First-principles data

DFT (PBEsol) predicts that the band of the O-H stretch of OH bonded to Si (one mode per cell) at the reacting site after the step (O)2Hf(NEtMe)2* + H2O → (O)2Hf(NEtMe)(OH)* + HNEtMe (earlier: Hf(NEtMe)4 binds at O-H and loses NEtMe as HNEtMe, then the grafted group loses NEtMe as HNEtMe to another O-H) on amorphous SiO2 with a surface OH density of 4.1 nm⁻² (1.5 nm² surface cell) (remark: such values missed their lab check in r2SCAN+rVV10; one small patch, and a learned potential made the glass; the product may have lower forms) has a harmonic frequency ω of 3709 1/cm.

r²SCAN+rVV10 predicts that the band of the C-C stretch of CH bonded to two C and Pt (mixed with the bend of CH bonded to two C and Pt; C-C stretch of CH2 bonded to C and Ru; the 4th highest in wavenumber of 4 such; one mode per cell) at the reacting site after the step Pt(MeCp)Me3 → C9H15Pt* + H* (Pt(MeCp)Me3 dissociates at a C-H bond of the ring's methyl) on Ru(0001) covered by a quarter monolayer of hcp-hollow O in a (2×2) structure (1.0 nm² surface cell) (remark: such values missed their lab check in r2SCAN+rVV10; the product may have lower forms) has a harmonic frequency ω of 1242 1/cm.

DFT (r2SCAN) gives the (Ga(i)–B(Ga)) defect complex in α-gallium(III) nitride (charge +1, Cs symmetry, local vibrational mode: the 2nd highest of 2, in a phonon gap) (remark: its lab check passed, but had no case like this) a harmonic frequency ω of 502 1/cm, a mode wavenumber in the harmonic approximation (defect B as B-10 rather than B-11) of 508 1/cm and a ν̃_harm (¹⁴N → ¹⁵N at an N 1.27 Å from the defect B) of 493 1/cm.

rev-vdW-DF2 predicts that the band of the bend of OH bonded to two Hf (the highest in wavenumber of 4 such; 2 modes per cell) at the reacting site after the step (O)2HfCl2* + H2O → (O)2HfCl(OH)* + HCl (earlier: HfCl4 binds at O-H and loses Cl as HCl, then the grafted group loses Cl as HCl to another O-H) on (-111) facet of monoclinic HfO2 hydroxylated to 2.3 terminal and 2.3 bridging OH sites per nm² (1.3 nm² surface cell) (remark: such values missed their lab check in r2SCAN+rVV10; the product may have lower forms) has an intensity-weighted centroid of the harmonic frequencies of 1067 1/cm.

r²SCAN+rVV10 predicts that a gain peak (mostly the antisymmetric deformation of CH3 bonded to Si) in the infrared difference spectrum (after less before, reacting groups only, field normal to the surface, 20 cm-1 line width) of the step Ga(CH3)3(g) → Ga(CH3)2* + CH3* (at two bonded surface atoms (bare Si and bare Si)) on otherwise H-covered Si(110) (1.3 nm² cell) (remark: the product may have lower forms) has a harmonic frequency ω of 1432 1/cm.

HSE06 at r²SCAN's lattice predicts that the (H(i)–Ti(Mg)) defect complex in magnesia (MgO) [Fm-3m, #225] (charge +1, C3v symmetry, local vibrational mode: the 2nd highest of 2, 2-fold degenerate) has a harmonic frequency ω of 1472 1/cm.

r²SCAN+rVV10 gives the band of the symmetric C-H stretch of CH3 bonded to Si (2 modes per cell) at the reacting site before the step O-H* + O-SiMe2(NMe2)* → (O)2SiMe2* + HNMe2 (earlier: SiMe2(NMe2)2 binds at O-H and loses NMe2 as HNMe2) on amorphous InGaZnO4 with a surface OH density of 6.9 nm⁻² (1.2 nm² surface cell) (remark: such values missed their lab check in r2SCAN+rVV10; one small patch, and a learned potential made the glass) an intensity-weighted centroid of the harmonic frequencies of 3001 1/cm, an anharmonic vibrational frequency in the Morse approximation of 2874 1/cm and a harmonic freq. (deuterated, H → D) of 2157 1/cm.

DFT (PBEsol) gives the band of the bend of NH bonded to three Al (the highest in wavenumber of 3 such; one mode per cell) at the reacting site after the step N-H* + N-Hf(NH2)3* → (N)2Hf(NH2)2* + NH3 (earlier: HfCl4 binds at N-H and loses Cl as HCl, then NH3 replaces the grafted group's Cl with NH2, releasing HCl (three times)) on AlN(10-10) fully covered with Al–NH2 and N–H groups (one adsorbate per top-layer Al or N) (0.9 nm² surface cell) (remark: the product may have lower forms) a harmonic frequency ω of 1071 1/cm.